First-principles data

- N adsorbed on L1_2-Al3Lu(111) (one atom per surface cell), surface unit cell of area 120 Å²: r2SCAN meta-GGA average Al-N bonding distance, added atoms to substrate atoms 1.81 angstrom, average Lu-N bonding distance, added atoms to substrate atoms 2.09 angstrom
- TiN/IrAl(110) interface with a thin melt-quenched TiN layer on CsCl-type IrAl, 43×10¹⁸ atoms/m² layer, arithmetic mean of 2 samples, lateral supercell area 101 Å²: r2SCAN meta-GGA (remark: a learned potential made the layer) average Al-N bonding distance, added atoms to substrate atoms 2.19 angstrom, average Al-Ti bonding distance, added atoms to substrate atoms 3.07 angstrom, average Ir-Ti bonding distance, added atoms to substrate atoms 2.84 angstrom
- TiN/RhAl(110) interface with a thin melt-quenched TiN layer on CsCl-type RhAl, 44×10¹⁸ atoms/m² layer, arithmetic mean of 2 samples, lateral supercell area 100 Å²: r2SCAN meta-GGA (remark: a learned potential made the layer) average Al-N bonding distance, added atoms to substrate atoms 2.16 angstrom, average Al-Ti bonding distance, added atoms to substrate atoms 3.04 angstrom, average Rh-N bonding distance, added atoms to substrate atoms 2.32 angstrom, average Rh-Ti bonding distance, added atoms to substrate atoms 2.83 angstrom
- P21/m AuAl(010) with one adsorbed N atom per cell, 160 Å² surface cell, cell with β = 92°: r2SCAN meta-GGA average Al-N bonding distance, added atoms to substrate atoms 1.85 angstrom
- Al-terminated CsCl-type NiAl(100) under a thin melt-quenched TaN layer, 44×10¹⁸ atoms/m² layer, arithmetic mean of 2 samples, lateral supercell area 131 Å²: r2SCAN meta-GGA (remark: a learned potential made the layer) average Al-N bonding distance, added atoms to substrate atoms 1.94 angstrom, average Al-Ta bonding distance, added atoms to substrate atoms 2.97 angstrom
- Al-terminated CsCl-type NiAl(100) with one adsorbed N atom per cell, 131 Å² surface cell: r2SCAN meta-GGA average Al-N bonding distance, added atoms to substrate atoms 1.99 angstrom, average Ni-N bonding distance, added atoms to substrate atoms 2.18 angstrom
- CsCl-type RuAl(110) with one adsorbed N atom per cell, 101 Å² surface cell: r2SCAN meta-GGA average Al-N bonding distance, added atoms to substrate atoms 2.02 angstrom, average Ru-N bonding distance, added atoms to substrate atoms 1.84 angstrom
- D019 Al3Y(0001) with one adsorbed N atom per cell, surface unit cell of area 137 Å²: r2SCAN meta-GGA average Al-N bonding distance, added atoms to substrate atoms 1.81 angstrom, average Y-N bonding distance, added atoms to substrate atoms 2.20 angstrom
- P-3m1 Pt2Al3(01-12) under a thin melt-quenched TiN layer, 44×10¹⁸ atoms/m² layer, arithmetic mean of 2 samples, lateral supercell area 151 Å²: r2SCAN meta-GGA (remark: a learned potential made the layer) average Al-N bonding distance, added atoms to substrate atoms 2.00 angstrom, average Al-Ti bonding distance, added atoms to substrate atoms 2.99 angstrom, average Pt-Ti bonding distance, added atoms to substrate atoms 2.92 angstrom
- Al-terminated θ-CuAl2(110) under a thin melt-quenched TiN layer, layer of 44 atoms per nm², mean of 2 samples, cut with its top layer 1.35 Å above the next (Al) layer, termination variant 1, 163 Å² surface cell: r2SCAN meta-GGA (remark: a learned potential made the layer) average Al-N bonding distance, added atoms to substrate atoms 1.97 angstrom, average Al-Ti bonding distance, added atoms to substrate atoms 2.92 angstrom